First-principles data

Task: estimate the r2SCAN meta-GGA result for weberite cadmium pyroantimonate.
Answer: conduction-band effective mass 0.23 m0